Computed values

rhombohedral Ga2C3N6 (space group R-3c)
functional: PBEsol
total (electronic + ionic) dielectric constant: 12